First-principles data

HISS predicts that a complex of an O vacancy and 2 substitutional La (replacing 2 neighboring Hf) close to the amorphous HfO2/amorphous In2O3 interface (in the amorphous HfO2, 0.0 Å away from interface 1) (remark: one site in one model; shallow levels aren't counted; the defect moves or rebonds away from this site) has a lowest-formation-energy charge state with the Fermi level at the valence band edge of amorphous In2O3 of 2 e and a q(EF = E_CBM), a-In2O3 of 0.00 e.
optB88-vdW//rev-vdW-DF2 predicts that OH/IrSi(011), Si-terminated (axes b < a < c) (surface cell area 1.57 nm²) (remark: not checked against measurements; may be far too high, as forms that rebuild the surface were set aside) has an average formation energy per adsorbate at a coverage of 6.4 nm⁻², relative to gas-phase H2O and H2 of -1.15 eV.
rev-vdW-DF2 gives gaseous Ga(C10H18NO2)2Cl (C10H18NO2 has SMILES CCOCCCN=C(C)C=C(C)[O-]) (from the crystal with space group P21/c, 4 formula units per primitive cell) a dipole moment magnitude of 2.11 D, an average Ga–Cl bond length of 2.251 angstrom, an average Ga–O bond length of 1.918 angstrom and an average Ga–N bond length of 2.043 angstrom.
HISS predicts that a Si vacancy in quartz (SiO2) in P3_221, trigonal (overall spin moment 1 μB when the defect charge is -1, 0 μB when it is -2, metastable arrangement when it is -2) (remark: one charge is never the lowest (negative U); such values missed their lab check) has a photon energy of vertical emission on electron capture at charge -1, if radiative of 2.36 eV, an E_abs for electron photoemission to the conduction band from q = -2 (vertical) of 5.37 eV, an Eem^vert (h⁺ capture, initial q = -2) of 3.61 eV and a vertical optical transition energy for hole ionization at q = -1 of 6.62 eV.
r2SCAN-D4//ωB97X-D3(BJ) gives the reactant complex of the gas-phase oxidative addition Ir(acac) + NH3 → IrH(acac)(NH2) (singlet; acac: acetylacetonate) (remark: not checked against measurements) a H_rel (298 K, separated reactants as zero) of -169.6 kJ mol⁻¹.
DFT (r2SCAN) gives W segregated at the Σ7 (21-30)[0001] symmetric tilt grain boundary in hcp Ru (energetically preferred site, 0.61 nm² of boundary area per solute atom) a distance between the tungsten solute and its closest ruthenium neighbor of 2.60 angstrom, an atoms-in-molecules (AIM) charge of the W solute atom of 0.86 e, a Hirshfeld magnetic moment of the tungsten solute of 0.00 μ_B and a Voronoi polyhedral volume of the W solute atom of 14.5 Å3.
ωB97X-D3(BJ) predicts that the gas-phase ligand-exchange reaction MoOF4 + AlCl3 → MoOClF3 + AlCl2F has a distance between the newly bonded Mo and Cl atoms in the first product of 2.26 angstrom, a Mayer bond order of the new Mo-Cl bond in the first product of 1.08, a Hirshfeld stockholder charge on the first product's molybdenum atom of 1.05 e, an interatomic distance R(Al-F) of the newly created bond in the second product of 1.64 angstrom, an Al–F Mayer bond order in the second product (new bond) of 1.15 and a Hirshfeld (stockholder) charge on the second product's Al atom of 0.64 e.
DFT (r2SCAN) gives a Zn atom (bonded to 4 O at 1.87 to 2.09 Å) in amorphous oxide with a metal composition of In:Ga:Zn = 1:1:2 (defect-free, melt-quenched sample 4) (remark: such values missed their lab check; a learned potential made the glass) a ⁶⁷Zn quadrupole coupling C_Q (eQV_zz/h) of -32.6 MHz and an electric field gradient asymmetry parameter of 0.15.
HSE06 on r2SCAN+rVV10 geometries predicts that ZrO2 with the monoclinic P21/c structure and dual cation substitution by In (12.5%) and Nb (12.5%) (zero external stress, random alloy modelled by one Zr24In4Nb4O64 SQS) (remark: not checked against measurements) has a total energy relative to the ferroelectric orthorhombic phase (Pca21) of -47.9 meV per formula unit.
transition-state theory on r2SCAN+rVV10 gives the reaction [CH3O3S]* + MoCl5 → Cl* + [CH3O3S]MoCl4* at a full inhibitor layer of methanesulfonic acid (bound by MeSO3H → CH3SO3* + ½ H2; 5.9 per nm²) on bare Mo(110) (1.54 nm² cell, gas at 10 Pa) (remark: not checked against measurements; each molecule is taken to wait as the bound ion; from a constrained structure, not a true saddle; includes a rearrangement of the surface; the adsorbed precursor is ionized, so this holds only at about one per cell; the product can fall back, so it assumes a further step that takes 1 s; the top may be a constrained point on the way into the layer; with estimated vibrations) a log10 of the site-normalized net reaction rate in s⁻¹ at 250 °C, with competing channels neglected of -9.5, a log10 of the site-normalized net reaction rate in s⁻¹ at 400 °C, with competing channels neglected of -10.1 and a log10 of the site-normalized net reaction rate in s⁻¹ at 550 °C, with competing channels neglected of -10.8.
DFT (r2SCAN) gives a defect pair of a Cu interstitial and C substituting for O in α-Al2O3 (charge state -1, C1 symmetry) an average C–Al bond length over 3 bonds to the defect C of 1.887 angstrom and a total spin moment m_spin of 0 μ_B.
RPBE//r2SCAN+rVV10 predicts that the etch step (*Ge)2(*GeH)SiH + F2(g) → (*Ge)2SiHF + *GeHF (F2 breaking the Si-Ge dimer bond; Ge in place of three of the site's Si neighbours) on Si(100)-(2×1):H with one H on each dimer atom (1.18 nm² surface cell) (remark: not checked against measurements) has a product energy with respect to the separated reactants of -6.16 eV and an energy of reaction at the most stable site found, referenced to the separated reactants of -6.28 eV.